According to r²SCAN+rVV10, the cubic PbS(111)/rhombohedral Ca2AsI(0001) interface has a separation work of 0.24 J m⁻², a shortest interatomic distance across the interface of 3.75 Å and an interface dipole potential of -0.72 eV.